Relaxed structures from a DFT study of interstitial H near the interface of amorphous Al2O3 on monolayer MoS2

They can include metastable forms and reference structures, such as a clean host or a free molecule. Learned potentials proposed many of the starting structures, and made any amorphous part.

A periodic cell (Al60H9Mo16O94S32, charge +1), relaxed in r2SCAN+rVV10:
211
Lattice="12.6898 0 0 0 10.9897 0 0 0 19.6064" pbc="T T T"
S 3.595 1.683 1.538
S 6.761 1.682 1.536
S 9.93 1.681 1.543
S 5.172 4.424 1.536
S 8.344 4.427 1.532
S 11.526 4.427 1.532
S 0.421 7.175 1.514
S 3.6 7.164 1.528
S 6.759 7.172 1.54
S 9.922 7.184 1.531
S 2.021 9.917 1.545
S 5.183 9.92 1.535
S 8.343 9.922 1.538
S 0.389 1.696 1.611
S 1.994 4.424 1.564
S 11.485 9.923 1.553
Mo 2.009 0.77 3.097
Mo 5.176 0.764 3.094
Mo 8.341 0.763 3.096
Mo 11.505 0.758 3.115
Mo 0.41 3.532 3.132
Mo 3.591 3.51 3.104
Mo 6.76 3.512 3.097
Mo 9.934 3.523 3.092
Mo 2.006 6.265 3.087
Mo 5.176 6.25 3.097
Mo 8.347 6.256 3.09
Mo 11.521 6.268 3.073
Mo 0.401 9 3.078
Mo 3.606 8.99 3.088
Mo 6.765 9.007 3.098
Mo 9.922 9.008 3.106
S 3.595 1.673 4.649
S 9.924 1.692 4.649
S 11.507 4.467 4.641
S 0.415 7.178 4.639
S 9.938 7.173 4.644
S 1.996 9.898 4.604
S 0.414 1.68 4.671
S 6.758 1.681 4.657
S 2.011 4.448 4.667
S 5.177 4.421 4.661
S 8.348 4.428 4.656
S 3.592 7.168 4.654
S 6.762 7.171 4.654
S 5.176 9.921 4.654
S 8.342 9.925 4.665
S 11.52 9.912 4.66
H 1.945 10.643 6.586
H 8.292 7.011 6.742
H 8.989 1.961 7.046
H 3.191 2.299 7.315
O 11.408 3.468 7.311
O 2.224 2.618 7.368
O 2.255 10.902 7.468
O 10.535 9.119 7.64
O 11.658 6.553 7.673
O 8.499 6.883 7.68
O 12.325 0.62 7.835
O 4.701 2.025 7.785
O 9.411 1.643 7.851
O 0.743 8.882 7.864
O 6.649 4.53 7.973
Al 11.202 1.989 8.137
O 3.868 4.784 8.083
Al 12.015 4.859 8.087
O 1.079 5.327 8.054
Al 10.221 7.514 8.137
Al 1.313 1.302 8.246
Al 11.979 9.85 8.206
Al 0.768 7.128 8.288
O 2.722 7.563 8.32
Al 5.256 3.59 8.386
Al 2.226 4.06 8.444
O 4.518 9.887 8.432
Al 2.513 9.371 8.46
Al 7.113 6.052 8.565
O 5.611 7.123 8.572
Al 5.15 0.601 8.696
Al 3.956 6.405 8.754
O 6.82 1.089 9.139
O 0.496 2.734 9.253
Al 8.543 1.412 9.401
Al 5.495 8.714 9.355
O 2.354 1.092 9.679
O 11.579 4.787 9.825
O 10.098 7.151 9.843
O 10.853 1.901 9.912
O 0.227 7.3 10.006
O 11.988 9.87 10
O 9.353 0.024 10.141
O 2.653 3.781 10.139
O 5.278 3.401 10.194
O 6.847 9.365 10.211
O 2.158 9.641 10.238
O 7.595 6.132 10.274
O 4.858 0.539 10.511
O 3.714 6.158 10.52
Al 1.675 2.414 10.645
Al 11.81 3.226 10.641
O 8.037 2.539 10.684
Al 11.528 6.351 10.692
Al 11.19 0.26 10.805
Al 6.204 1.924 10.861
O 4.643 8.562 10.893
Al 0.577 8.853 10.881
Al 3.131 0.13 10.958
Al 8.194 10.104 11.03
Al 4.016 4.456 11.108
Al 8.919 7.072 11.236
O 0.096 0.848 11.452
Al 3.416 7.55 11.63
O 9.093 8.776 11.721
Al 5.632 9.937 11.743
O 0.513 3.205 11.839
Al 6.854 5.556 11.761
O 7.07 0.161 12.008
O 10.581 3.52 12.012
O 2.632 1.677 12.137
Al 8.875 3.079 12.107
O 10.271 6.259 12.089
O 1.748 7.926 12.131
O 12.581 5.673 12.226
O 5.331 4.959 12.301
O 12.057 8.471 12.371
O 3.929 10.34 12.437
O 10.572 10.771 12.5
O 5.876 2.275 12.632
O 2.885 4.38 12.637
O 7.733 4.286 12.692
O 7.758 6.762 12.692
Al 0.778 1.537 12.902
Al 10.391 9.036 12.877
Al 1.022 4.408 13.089
Al 10.969 4.927 13.066
Al 0.473 7.125 13.107
O 6.214 9.012 13.199
O 8.874 1.777 13.291
O 3.999 7.134 13.317
Al 7.093 1.247 13.624
Al 3.236 2.714 13.624
Al 6.102 3.824 13.699
H 12.374 9.425 13.728
O 1.508 0.079 13.821
Al 10.366 0.974 13.753
Al 3.232 10.845 13.905
Al 3.4 5.594 14.021
O 12.051 1.507 14.119
O 1.503 2.856 14.148
Al 8.14 5.735 14.084
O 1.56 5.872 14.139
Al 4.907 8.383 14.177
O 12.201 4.335 14.302
O 9.679 4.818 14.3
O 9.489 8.703 14.439
O 4.352 3.909 14.494
O 12.075 9.671 14.642
O 3.8 1.322 14.686
O 12.094 7.132 14.655
Al 7.462 9.133 14.743
O 6.884 2.623 14.823
O 6.595 5.272 14.806
O 6.986 10.908 14.815
O 3.688 9.509 14.973
Al 0.397 0.039 15.151
O 10.007 0.323 15.319
Al 12.624 2.846 15.398
O 6.026 8.238 15.509
Al 10.231 7.153 15.636
Al 0.096 5.634 15.655
O 8.537 6.618 15.67
O 3.672 5.899 15.815
Al 9.955 4.375 16.035
Al 12.661 8.364 15.977
O 10.836 2.828 16.237
O 0.531 1.335 16.328
Al 4.458 4.367 16.263
O 1.186 9.676 16.276
Al 9.882 9.792 16.256
Al 4.11 1.481 16.445
O 11.054 5.706 16.397
O 0.712 4.131 16.486
O 8.164 9.59 16.48
Al 7.066 2.787 16.582
Al 7.148 5.546 16.586
O 1.022 7.012 16.588
O 10.984 8.45 16.648
Al 2.933 9.568 16.569
Al 7.037 0.05 16.658
Al 9.918 1.403 16.738
O 3.386 3.053 16.837
O 8.382 4.161 16.771
O 5.767 1.361 16.909
O 5.954 4.124 17.048
O 8.203 1.442 17.077
Al 2.69 6.643 17.128
O 3.041 0.248 17.248
Al 5.606 8.096 17.213
O 3.674 8.162 17.357
Al 2.002 3.857 17.644
O 6.396 6.683 17.681
O 5.917 9.825 17.694
O 10.464 10.972 17.674
Al 1.394 0.827 17.762
O 2.656 5.326 18.222
H 11.296 10.837 18.178
H 5.439 10.234 18.426
O 1.568 2.41 18.606
O 0.313 10.858 18.69
H 0.57 10.131 19.26
H 1.052 2.43 19.436

A periodic cell (Al60H9Mo16O94S32, charge +1), relaxed in r2SCAN+rVV10:
211
Lattice="12.6898 0 0 0 10.9897 0 0 0 19.6064" pbc="T T T"
S 3.562 1.7 1.511
S 6.727 1.7 1.51
S 9.894 1.699 1.52
S 1.96 4.448 1.525
S 5.142 4.445 1.508
S 8.309 4.448 1.507
S 11.488 4.448 1.505
S 0.383 7.197 1.491
S 3.567 7.186 1.503
S 6.726 7.194 1.516
S 9.887 7.204 1.508
S 1.989 9.936 1.526
S 5.15 9.939 1.514
S 8.309 9.941 1.516
S 11.451 9.944 1.529
S 0.35 1.711 1.587
Mo 11.486 6.286 3.05
Mo 1.975 0.791 3.072
Mo 5.143 0.784 3.07
Mo 8.306 0.782 3.072
Mo 11.469 0.777 3.094
Mo 3.558 3.531 3.071
Mo 6.726 3.531 3.071
Mo 9.899 3.542 3.068
Mo 0.374 3.553 3.099
Mo 1.972 6.287 3.06
Mo 5.143 6.27 3.072
Mo 8.312 6.275 3.067
Mo 0.366 9.022 3.055
Mo 3.572 9.011 3.067
Mo 6.731 9.025 3.077
Mo 9.889 9.028 3.084
S 0.381 1.704 4.645
S 3.562 1.697 4.621
S 6.723 1.701 4.633
S 9.886 1.713 4.627
S 5.142 4.44 4.633
S 8.312 4.446 4.631
S 1.976 4.466 4.634
S 11.474 4.483 4.616
S 0.381 7.196 4.615
S 3.557 7.186 4.629
S 6.728 7.189 4.632
S 9.904 7.191 4.622
S 1.961 9.921 4.581
S 5.143 9.942 4.631
S 8.308 9.945 4.643
S 11.485 9.932 4.639
H 2.008 10.664 6.552
H 8.355 6.954 6.763
H 9.093 1.924 7.049
H 3.223 2.312 7.313
O 11.427 3.488 7.31
O 2.254 2.629 7.363
O 2.311 10.911 7.441
O 11.689 6.57 7.697
O 8.546 6.872 7.709
O 10.567 9.125 7.66
O 12.365 0.621 7.838
O 4.739 2.037 7.786
O 9.495 1.635 7.874
O 0.783 8.892 7.877
O 6.693 4.54 8.012
O 3.911 4.791 8.085
Al 12.044 4.87 8.089
O 1.11 5.336 8.056
Al 1.35 1.301 8.228
Al 11.287 2.025 8.191
Al 10.249 7.527 8.173
Al 12.012 9.862 8.209
Al 0.798 7.136 8.282
O 2.765 7.566 8.3
Al 5.298 3.596 8.399
Al 2.272 4.076 8.431
Al 2.589 9.377 8.416
O 4.589 9.891 8.411
Al 7.161 6.057 8.612
O 5.662 7.13 8.576
Al 5.205 0.61 8.687
Al 4.006 6.416 8.751
O 6.869 1.079 9.134
O 0.464 2.712 9.233
Al 5.575 8.729 9.349
Al 8.592 1.415 9.409
O 2.365 1.103 9.67
O 11.605 4.806 9.829
O 10.122 7.175 9.883
O 10.849 1.923 9.957
O 0.252 7.317 10.015
O 12.033 9.873 10.011
O 2.645 3.761 10.124
O 9.389 0.021 10.167
O 5.295 3.405 10.206
O 6.927 9.344 10.236
O 2.232 9.654 10.185
O 7.62 6.17 10.328
O 4.889 0.551 10.5
O 3.736 6.151 10.511
Al 1.641 2.398 10.642
O 8.048 2.569 10.659
Al 11.79 3.261 10.677
Al 11.562 6.355 10.705
Al 11.2 0.26 10.824
Al 0.69 8.877 10.784
Al 3.165 0.159 10.944
Al 6.234 1.926 10.874
O 4.696 8.569 10.866
Al 4.018 4.432 11.099
Al 8.245 10.109 11.085
Al 8.96 7.128 11.31
O 0.114 0.859 11.438
Al 3.475 7.563 11.606
O 0.503 3.22 11.841
Al 6.84 5.603 11.806
O 9.18 8.823 11.832
Al 5.653 9.934 11.761
O 7.08 0.171 12.014
O 10.568 3.623 12.018
O 2.6 1.631 12.146
Al 8.863 3.147 12.08
O 1.797 7.968 12.094
O 12.647 5.725 12.233
O 10.365 6.381 12.151
O 5.305 4.982 12.341
O 3.917 10.323 12.408
O 12.193 8.678 12.491
O 10.597 10.82 12.539
O 5.878 2.278 12.644
O 2.925 4.297 12.608
O 7.707 4.313 12.697
O 7.785 6.787 12.739
Al 0.759 1.525 12.917
H 12.638 9.393 12.995
Al 1.065 4.401 13.096
Al 10.989 5.002 13.111
Al 10.434 9.123 13.077
O 8.849 1.831 13.221
Al 0.667 7.083 13.173
O 6.227 9.018 13.212
O 4.052 7.145 13.261
Al 7.105 1.251 13.639
Al 3.239 2.684 13.637
Al 10.328 1.064 13.744
Al 6.079 3.805 13.747
O 1.387 10.964 13.794
Al 3.557 5.546 13.95
Al 3.143 10.781 13.861
O 12.011 1.562 14.106
O 1.492 2.837 14.146
Al 8.11 5.734 14.124
O 1.705 5.838 14.089
Al 4.93 8.365 14.188
O 12.227 4.39 14.317
O 9.659 4.846 14.306
O 4.327 3.872 14.55
O 9.455 8.623 14.517
O 3.756 1.242 14.64
O 12.289 7.18 14.646
O 6.896 2.608 14.845
O 6.561 5.257 14.805
Al 7.485 9.153 14.796
O 6.984 10.91 14.832
O 3.655 9.458 14.93
O 11.716 9.775 14.949
Al 0.28 10.96 15.161
O 9.782 0.454 15.252
Al 12.602 2.842 15.394
O 6.045 8.257 15.533
Al 0.052 5.656 15.704
O 3.796 5.999 15.702
O 8.413 6.569 15.765
Al 10.024 7.175 15.894
Al 9.896 4.37 16.033
Al 12.576 8.367 16.009
Al 10.069 9.845 16.081
O 10.81 2.853 16.229
O 1.171 9.615 16.208
O 0.538 1.315 16.289
Al 4.116 1.405 16.386
Al 4.296 4.41 16.433
O 10.993 5.726 16.38
O 0.662 4.129 16.517
Al 2.907 9.527 16.526
O 8.284 9.623 16.467
Al 7.006 2.753 16.612
Al 7.045 5.493 16.605
Al 7.099 0.025 16.686
Al 9.86 1.434 16.716
O 1.015 6.962 16.675
O 3.316 2.917 16.776
O 8.326 4.138 16.781
O 10.929 8.366 16.796
O 5.757 1.304 16.897
Al 2.738 6.637 16.996
O 5.871 4.082 17.051
O 3.041 0.185 17.215
O 8.173 1.456 17.182
Al 5.595 8.085 17.226
O 3.67 8.158 17.347
O 10.608 0.036 17.504
Al 1.984 3.755 17.587
Al 1.409 0.794 17.713
O 6.307 6.637 17.708
O 5.989 9.789 17.73
O 2.969 5.151 17.892
H 11.38 10.887 18.09
H 5.481 10.225 18.425
O 1.547 2.365 18.603
O 0.349 10.824 18.666
H 0.595 10.043 19.163
H 0.984 2.369 19.404

A periodic cell (Al60H9Mo16O94S32, charge +1), relaxed in r2SCAN+rVV10:
211
Lattice="12.6898 0 0 0 10.9897 0 0 0 19.6064" pbc="T T T"
S 3.646 1.626 1.538
S 6.819 1.624 1.542
S 5.228 4.364 1.541
S 8.401 4.367 1.546
S 11.578 4.368 1.547
S 0.468 7.113 1.521
S 3.654 7.104 1.526
S 6.816 7.112 1.546
S 9.976 7.124 1.544
S 2.067 9.86 1.54
S 5.24 9.862 1.532
S 8.399 9.864 1.548
S 0.439 1.645 1.626
S 9.984 1.624 1.556
S 2.046 4.367 1.57
S 11.532 9.865 1.566
Mo 2.062 0.712 3.098
Mo 5.23 0.705 3.093
Mo 8.396 0.705 3.108
Mo 11.557 0.701 3.127
Mo 0.465 3.477 3.145
Mo 3.644 3.453 3.107
Mo 6.813 3.452 3.105
Mo 9.989 3.462 3.108
Mo 2.061 6.209 3.09
Mo 5.229 6.192 3.1
Mo 8.4 6.196 3.102
Mo 11.573 6.208 3.087
Mo 0.453 8.941 3.08
Mo 3.659 8.932 3.082
Mo 6.818 8.948 3.101
Mo 9.974 8.948 3.119
S 3.65 1.612 4.648
S 0.472 7.121 4.646
S 2.052 9.835 4.596
S 0.471 1.621 4.68
S 6.807 1.62 4.663
S 9.976 1.63 4.669
S 2.069 4.396 4.673
S 5.228 4.364 4.665
S 8.399 4.367 4.668
S 11.562 4.407 4.657
S 3.646 7.114 4.653
S 6.812 7.114 4.659
S 9.989 7.113 4.658
S 5.226 9.863 4.652
S 8.391 9.866 4.675
S 11.575 9.852 4.669
H 1.99 10.638 6.516
H 8.272 7.013 6.759
H 9.193 2.305 7.24
H 3.245 2.313 7.269
O 2.276 2.612 7.312
O 11.34 3.55 7.367
O 2.293 10.891 7.402
O 11.633 6.587 7.64
O 10.516 9.146 7.647
O 8.479 6.891 7.698
O 12.355 0.646 7.833
O 4.737 2.002 7.785
O 0.739 8.897 7.795
O 9.513 1.76 7.967
O 6.635 4.514 8.002
O 1.058 5.325 8.034
O 3.829 4.742 8.109
Al 11.981 4.923 8.141
Al 10.208 7.54 8.15
Al 1.376 1.287 8.168
Al 0.759 7.133 8.206
O 2.72 7.555 8.242
Al 11.981 9.877 8.158
Al 11.367 2.094 8.27
Al 5.233 3.578 8.401
Al 2.518 9.357 8.388
O 4.524 9.888 8.395
Al 2.154 4.011 8.461
Al 7.09 6.047 8.572
O 5.581 7.1 8.557
Al 5.17 0.588 8.708
Al 3.918 6.379 8.729
O 0.526 2.747 9.112
O 6.831 1.125 9.201
Al 5.463 8.697 9.321
Al 8.557 1.485 9.44
O 2.365 1.09 9.645
O 11.563 4.885 9.891
O 10.074 7.186 9.855
O 0.237 7.285 9.906
O 12.024 9.908 9.955
O 10.983 1.968 10.052
O 6.798 9.417 10.149
O 9.384 0.111 10.186
O 5.241 3.383 10.208
O 2.591 3.733 10.169
O 2.159 9.617 10.159
O 7.553 6.148 10.289
O 4.835 0.495 10.526
O 3.662 6.154 10.499
Al 1.564 2.346 10.614
Al 11.309 0.302 10.801
O 8.056 2.576 10.762
Al 11.696 3.404 10.803
Al 11.518 6.511 10.795
Al 0.571 8.808 10.776
Al 3.08 0.092 10.92
Al 6.203 1.936 10.882
O 4.607 8.564 10.859
Al 8.148 10.162 10.948
Al 3.965 4.452 11.097
Al 8.869 7.088 11.219
O 0.285 0.835 11.412
Al 3.348 7.567 11.582
O 9.007 8.818 11.637
Al 5.568 9.982 11.674
O 0.476 3.217 11.841
Al 6.828 5.587 11.788
O 7.039 0.214 11.971
O 1.67 7.936 12.045
O 10.15 6.236 12.12
O 11.833 8.22 12.06
O 2.626 1.651 12.201
Al 8.862 3.092 12.217
O 10.541 3.585 12.16
O 5.306 4.97 12.295
O 12.537 5.699 12.273
O 3.819 10.301 12.433
O 10.758 10.752 12.489
O 5.848 2.307 12.64
O 2.853 4.418 12.649
O 7.726 4.327 12.747
O 7.702 6.816 12.716
Al 10.354 9.025 12.725
Al 0.817 1.565 12.919
Al 0.992 4.453 13.082
Al 0.366 7.249 13.142
O 6.136 9.072 13.133
Al 10.956 5.05 13.181
O 3.922 7.176 13.287
O 8.905 1.711 13.38
Al 7.041 1.269 13.611
Al 3.241 2.757 13.629
Al 10.432 0.933 13.731
Al 6.084 3.873 13.708
H 1.049 9.427 13.929
Al 3.14 10.931 13.877
O 1.377 0.094 13.958
Al 3.34 5.647 14.021
O 12.062 1.584 14.059
Al 8.149 5.798 14.106
Al 4.8 8.475 14.108
O 1.511 2.881 14.157
O 1.499 5.901 14.168
O 0.405 8.757 14.221
O 12.189 4.297 14.338
O 9.381 9.018 14.279
O 9.669 4.846 14.422
O 4.347 3.947 14.496
O 11.79 6.84 14.629
Al 7.394 9.185 14.61
O 3.789 1.35 14.693
O 6.876 2.658 14.802
O 6.609 5.317 14.831
O 6.887 10.94 14.773
O 3.534 9.549 14.937
Al 0.11 0.138 15.222
O 10.693 0.104 15.348
Al 12.665 2.872 15.394
O 5.941 8.309 15.428
Al 0.082 5.562 15.655
O 8.577 6.726 15.666
O 3.654 5.922 15.812
Al 10.33 6.887 15.753
Al 0.037 8.29 15.913
Al 9.948 4.254 16.113
Al 9.823 9.637 16.065
O 10.823 2.72 16.233
Al 4.449 4.391 16.261
O 0.472 1.402 16.363
O 8.129 9.626 16.374
O 0.95 9.795 16.363
Al 4.109 1.491 16.457
O 0.749 4.117 16.503
O 11.021 8.411 16.457
Al 2.773 9.618 16.526
Al 7.013 0.051 16.599
Al 7.079 2.796 16.553
O 11.073 5.523 16.609
Al 7.115 5.56 16.598
O 0.991 6.972 16.566
Al 10.021 1.26 16.775
O 8.357 4.173 16.817
O 5.787 1.387 16.917
O 8.28 1.397 16.858
O 3.4 3.068 16.854
O 5.948 4.13 17.037
Al 2.672 6.653 17.119
Al 5.528 8.139 17.127
O 2.982 0.27 17.221
O 3.571 8.221 17.302
O 6.319 6.731 17.616
O 5.892 9.843 17.642
Al 2.022 3.862 17.677
Al 1.342 0.844 17.773
O 10.302 10.814 17.752
O 2.657 5.351 18.228
H 11.162 10.665 18.194
H 5.452 10.239 18.404
O 1.578 2.416 18.625
O 0.274 10.931 18.77
H 0.525 10.127 19.228
H 1.097 2.428 19.477

A periodic cell (Al60H9Mo16O94S32, charge -1), relaxed in r2SCAN+rVV10:
211
Lattice="12.6898 0 0 0 10.9897 0 0 0 19.6064" pbc="T T T"
S 3.648 1.623 1.513
S 6.813 1.623 1.511
S 9.987 1.622 1.512
S 2.05 4.363 1.536
S 5.226 4.366 1.511
S 8.398 4.37 1.504
S 11.584 4.368 1.502
S 0.479 7.117 1.488
S 3.654 7.111 1.506
S 6.813 7.116 1.514
S 9.978 7.127 1.501
S 2.079 9.857 1.52
S 5.232 9.861 1.519
S 8.397 9.864 1.51
S 11.548 9.863 1.52
S 0.45 1.636 1.585
Mo 11.577 6.209 3.044
Mo 2.065 0.707 3.073
Mo 5.231 0.706 3.074
Mo 8.398 0.705 3.067
Mo 11.563 0.697 3.083
Mo 0.465 3.473 3.105
Mo 3.645 3.451 3.079
Mo 6.816 3.455 3.071
Mo 9.991 3.466 3.063
Mo 2.062 6.205 3.062
Mo 5.231 6.193 3.073
Mo 8.402 6.199 3.063
Mo 0.461 8.944 3.051
Mo 3.658 8.934 3.074
Mo 6.82 8.949 3.074
Mo 9.981 8.951 3.076
S 0.468 1.621 4.644
S 3.648 1.615 4.628
S 6.817 1.624 4.632
S 9.985 1.634 4.617
S 2.064 4.389 4.641
S 5.232 4.363 4.636
S 8.406 4.37 4.628
S 11.562 4.409 4.614
S 0.469 7.119 4.613
S 3.646 7.106 4.633
S 6.819 7.113 4.628
S 9.995 7.115 4.616
S 2.049 9.841 4.591
S 5.234 9.864 4.635
S 8.401 9.868 4.637
S 11.576 9.854 4.632
H 1.898 10.639 6.607
H 8.337 6.999 6.746
H 8.864 1.694 6.963
H 3.222 2.296 7.318
O 2.255 2.624 7.345
O 11.41 3.473 7.263
O 2.237 10.912 7.471
O 10.575 9.104 7.628
O 11.675 6.506 7.678
O 8.536 6.894 7.687
O 12.309 0.637 7.789
O 9.36 1.571 7.775
O 4.732 2.055 7.784
O 0.741 8.878 7.854
Al 11.133 1.984 8.049
O 6.675 4.578 7.973
O 3.917 4.825 8.042
O 1.108 5.324 8.025
Al 12.049 4.804 8.139
Al 1.293 1.337 8.245
Al 10.267 7.503 8.16
Al 11.994 9.869 8.218
Al 0.763 7.117 8.284
O 2.739 7.583 8.304
Al 5.297 3.619 8.398
Al 2.286 4.087 8.398
O 4.557 9.924 8.429
Al 2.498 9.381 8.475
Al 7.139 6.094 8.591
O 5.638 7.171 8.562
Al 5.187 0.634 8.713
Al 3.988 6.441 8.747
O 6.85 1.114 9.145
O 0.503 2.749 9.216
Al 8.6 1.436 9.422
Al 5.529 8.755 9.376
O 2.33 1.126 9.675
O 10.709 1.929 9.788
O 11.617 4.706 9.86
O 10.149 7.173 9.853
O 0.229 7.277 9.988
O 12.023 9.943 10.006
O 2.717 3.81 10.082
O 9.32 0.001 10.168
O 5.312 3.424 10.195
O 2.121 9.678 10.227
O 7.599 6.207 10.289
O 6.87 9.38 10.267
O 4.851 0.572 10.513
O 3.75 6.18 10.503
Al 1.7 2.5 10.622
O 8.046 2.585 10.668
Al 11.82 3.072 10.686
Al 11.539 6.282 10.72
Al 11.087 0.264 10.799
Al 3.11 0.161 10.945
Al 6.244 1.94 10.889
O 4.627 8.606 10.88
Al 0.537 8.824 10.895
Al 4.057 4.48 11.11
Al 8.221 10.079 11.147
Al 8.98 7.104 11.273
O 12.55 1.182 11.367
Al 3.443 7.557 11.634
O 0.587 3.336 11.805
Al 6.877 5.633 11.788
O 9.217 8.785 11.775
Al 5.599 9.999 11.754
O 10.179 5.987 11.934
O 7.039 0.213 12.016
O 2.572 1.677 12.109
Al 8.87 3.139 12.1
O 10.623 3.399 12.081
O 1.778 7.932 12.095
O 5.345 5.023 12.301
O 12.565 5.749 12.286
O 12.041 8.456 12.321
O 3.869 10.376 12.421
O 10.577 10.842 12.502
O 5.843 2.328 12.649
O 2.939 4.366 12.607
O 7.713 4.326 12.671
O 7.785 6.82 12.718
Al 0.704 1.629 12.874
Al 1.032 4.47 13.106
Al 10.94 4.898 13.105
Al 0.487 7.231 13.111
Al 10.488 9.115 13.089
O 8.776 1.812 13.229
O 6.159 9.098 13.207
O 4.025 7.148 13.314
Al 3.224 2.734 13.603
O 1.349 0.071 13.727
Al 10.286 1.073 13.719
Al 7.05 1.313 13.663
Al 6.116 3.888 13.709
Al 3.087 10.845 13.866
Al 3.451 5.596 14.029
H 10.262 7.156 14.035
O 11.983 1.592 14.097
O 1.488 2.877 14.123
Al 8.183 5.804 14.117
O 1.656 5.814 14.167
Al 4.885 8.425 14.185
O 12.21 4.383 14.316
O 9.613 4.694 14.321
O 9.175 9.194 14.368
O 4.352 3.93 14.511
O 3.726 1.308 14.648
O 12.466 7.267 14.715
O 6.6 5.328 14.801
Al 7.414 9.32 14.771
O 6.827 0.04 14.883
O 6.874 2.696 14.858
O 3.577 9.493 14.916
O 11.666 9.796 14.871
Al 0.177 0.047 15.043
O 9.799 0.582 15.296
Al 12.602 2.892 15.408
O 5.999 8.335 15.523
Al 0.183 5.722 15.671
O 8.48 6.633 15.744
Al 10.168 7.087 15.673
O 3.703 5.941 15.84
Al 12.543 8.46 16.006
Al 9.913 9.874 15.984
Al 9.953 4.381 16.057
O 0.506 1.337 16.241
O 10.861 2.884 16.337
Al 4.441 4.39 16.289
O 11.093 5.707 16.345
O 1.107 9.742 16.266
Al 4.099 1.474 16.397
O 0.735 4.166 16.488
Al 2.856 9.547 16.518
O 8.17 9.744 16.535
Al 7.053 2.857 16.622
Al 7.129 5.612 16.598
Al 7.04 0.134 16.728
O 10.831 8.392 16.657
Al 9.872 1.477 16.777
O 3.385 3.044 16.814
O 8.375 4.219 16.822
O 1.024 7.07 16.771
O 5.732 1.43 16.951
O 5.94 4.194 17.078
O 3.041 0.226 17.191
O 8.166 1.545 17.217
Al 2.7 6.656 17.167
Al 5.598 8.174 17.221
O 3.662 8.208 17.367
O 10.55 0.042 17.555
Al 1.364 0.766 17.636
Al 2.011 3.836 17.628
O 6.363 6.75 17.705
O 5.9 9.892 17.753
H 11.32 10.904 18.129
O 2.724 5.282 18.221
H 5.27 10.335 18.331
O 1.547 2.352 18.533
H 0.492 9.896 18.812
O 0.432 10.853 18.783
H 1.032 2.347 19.358
